Calculations on Zn substituting for V (site 1 of 3) in V5S8 in C2/m (1 in 10) with GGA-PBEsol yield a near-Fermi-level density of states (DOS, window half-width ≈ 0.4 eV) of 0.669 states/eV per atom, a spin polarization ratio near the Fermi energy of 8.79 %, a cell spin magnetic moment of 0.619 μB and a maximum local spin moment of 1.332 μB.
Calculations on Cr substituting for Mo in Mo3Pt2N in P4132 (1 in 12) with r²SCAN yield an a-axis lattice constant of 6.830 Å, an avg. dopant–NN distance (2 neighbors) of 2.065 Å and a per-atom volume change ΔV/V<sub>0</sub> of -1.018 %.
With r²SCAN, we obtain for a neutral nickel vacancy (V<sub>Ni</sub>) in Ti<sub>2</sub>CoNi<sub>2</sub>Si<sub>4</sub> in P-3m1 (36-atom simulation cell, with respect to the elemental phases) an energy of formation of 2.16 eV.
Calculations on the (010) surface plane of La<sub>3</sub>PAs<sub>2</sub> in Immm (12.1 Å thick film) with HSE (remark: doubtful: this k-mesh is coarse for a metal) yield an E<sub>vac</sub> − E<sub>VBM</sub> of 3.90 eV.
With LDA, we obtain for a 2D form of SiSe<sub>2</sub> (silicon diselenide) in P-4m2 (3 monolayers) an average electron effective mass of 0.22 m_0.
With r²SCAN+D3(BJ), we obtain for a neutral barium vacancy (V<sub>Ba</sub>) in Ba<sub>6</sub>Pt<sub>2</sub>Au in P-31m (27-atom simulation cell, with respect to the elemental phases) an energy of formation of 2.16 eV.
Calculations on ZrFe in Pm-3m with r²SCAN yield a near-Fermi-level density of states (DOS, window half-width ≈ 0.4 eV) of 0.568 states/eV per atom.
With r²SCAN+SOC, we obtain for the (010) surface plane of Sc<sub>6</sub>SeS<sub>5</sub> in C2/m (16.5 Å thick film) a near-Fermi-level density of states (DOS, window half-width ≈ 0.2 eV) of 0.388 states/eV per atom.